First-principles data

TiGeSi2O8 (space group Immm), -0.8% biaxial strain in the (001) plane / DSH / calculated band gap: 5.01 eV
Hf3Te2 (space group I4/mmm), +1.5% biaxial strain in the (001) plane / r2SCAN+D3(BJ) / calculated band gap: 0.00 eV
hexagonal W2N (space group P6_3/mmc), under biaxial strain of +1.6% in the (0001) plane, other dimensions fixed / GGA-PBEsol / density of states within about 0.2 eV of the Fermi level: 0.671 states/eV per atom / energy relative to the unstrained cell: 16.31 meV/atom / mean in-plane stress, positive in tension: 13.07 GPa
HfNb2VN4 (space group P3m1) / r2SCAN+SOC / calculated band gap: 0.00 eV
orthorhombic GeSi4C5 (space group Imm2) / r²SCAN / lowest optical phonon at the zone centre (negative if imaginary): 199.0 cm⁻¹ / mean lattice thermal conductivity at 300 K: 178.3 W/(m K) / mean lattice thermal conductivity at 300 K with a single isotope of each element: 219.0 W/(m K)
tetragonal CdHfN2 (space group I-42d) / r²SCAN / static dielectric constant: 11.4
trigonal Ti2Sn3S7Se3 (space group P3m1) / revPBE0 / calculated band gap: 1.56 eV
rocksalt TaC (space group Fm-3m), -1.5% (110) biaxial strain / HSE / density of states within about 0.2 eV of the Fermi level: 0.252 states/eV per atom / mean Fermi velocity: 11.74 10⁵ m/s / energy relative to the unstrained cell: 11.23 meV/atom / mean in-plane stress, positive in tension: -11.56 GPa
rhombohedral Ca2LaNbO6 (space group R3), +2% (0001) biaxial strain / r²SCAN / lowest optical phonon at the zone centre (negative if imaginary): 129.6 cm⁻¹ / mean electronic relative permittivity: 4.156 / long-wavelength refractive index (mean over directions): 2.039 / birefringence (extraordinary less ordinary index): -0.069
tetragonal Y3ScCu4 (space group P4/mmm) / GGA-PBEsol / lowest optical phonon at the zone centre (negative if imaginary): 59.89 cm⁻¹
rhombohedral Si3Ge7 (space group R3m) / PET-OMAD-S (machine-learned potential) / volume: 21.8 Å³ per atom
tetragonal Ta2Nb (space group I4/mmm) / vdW-DF-cx / density of states within about 0.2 eV of the Fermi level: 1.353 states/eV per atom / mean Fermi velocity: 5.022 10⁵ m/s
monoclinic K2Ag2ThS4 (space group C2/m), under uniaxial strain of -0.8% in the [100] direction / SevenNet-0 (machine-learned potential) / lowest optical phonon at the zone centre (negative if imaginary): 51.02 cm⁻¹
monoclinic CdY4Se7 (space group Cm), cell parameters taken from MgY4Se7 / GW (G0W0@PBEsol) / calculated band gap: 1.46 eV
rhombohedral SrAlInSnO6 (space group R3), +1% (11-20) biaxial strain / PET-OMat-S (machine-learned potential) / energy relative to the unstrained cell: 1.636 meV/atom / mean in-plane stress, positive in tension: 1.763 GPa
triclinic RbHgBiBr5Cl (space group P1) / HSE / calculated band gap: 3.50 eV
tetragonal Rb2SrMgBi2 (space group P-4m2) / GGA-PBEsol / elastic constant C33: 28.15 GPa / elastic constant C44: 6.59 GPa / Poisson's ratio (Hill average): 0.274 / longitudinal speed of sound in a polycrystal: 2.513 km/s / transverse speed of sound in a polycrystal: 1.401 km/s / elastic Debye temperature: 135.5 K
orthorhombic Hf2CrN3 (space group Immm) / PET-OMat-S (machine-learned potential) / lowest optical phonon at the zone centre (negative if imaginary): -40.37 cm⁻¹
tetragonal Na2TlPSe4 (space group I-42m), pressure: 6 GPa / HSE12s (remark: without LO-TO splitting) / highest zone-center phonon: 463 cm⁻¹
orthorhombic HfAgNiCu (space group Pmmm) / DFT-LDA / formation energy: -0.06 eV per atom
CsLiI2 (space group P4/nmm), +1.5% uniaxial strain along [001] / GGA-PBEsol / calculated smallest direct gap: 3.887 eV
TiNiCo4 (space group F-43m) / r²SCAN (remark: doubtful; without LO-TO splitting) / highest zone-center phonon: 388 cm⁻¹
tetragonal Hf2Ga (space group I4/mcm) / GGA-PBEsol / calculated band gap: 0.00 eV; vs measured: band gap 0 eV (C16 (Al2Cu type), a metal, no gap)
In4Ni4BiSb3 (space group P-43m) / LAK (remark: doubtful: it includes the strain energy of another functional's geometry) / formation energy: -0.05 eV per atom